At the PBE+U level, cubic Gd3Ru2Ga (Fd-3m) shows a formation enthalpy of -0.28 eV per atom.
At the MACE-MPA-0+D3(BJ) (machine-learned potential) level, a 2D sheet of arsenious oxide shows a formation enthalpy of -1.25 eV per atom.
At the PBE+D3(BJ) level, Sb4OSe4Te (Cm) shows a formation enthalpy of -0.33 eV per atom.
At the SevenNet-l3i5+D3(BJ) (machine-learned potential) level, rhombohedral La5YO9 (R3) shows a formation enthalpy of -3.52 eV per atom.
At the PBEsol level, hexagonal NbMoSe2Te2 (P-6m2) (remark: doubtful: it includes the strain energy of another functional's geometry) shows a formation enthalpy of -0.53 eV per atom.
At the PET-OMat-S (machine-learned potential) level, Ru2Cu (I4/mcm) shows a formation enthalpy of 0.45 eV per atom.
According to r²SCAN+rVV10, hexagonal NbMoCo6 (P-6m2) (remark: doubtful: it includes the strain energy of another functional's geometry) has a formation enthalpy of 0.05 eV per atom.
According to PBE, L12 HfRh3 (remark: doubtful: it includes the strain energy of another functional's geometry) has a formation enthalpy of -0.72 eV per atom.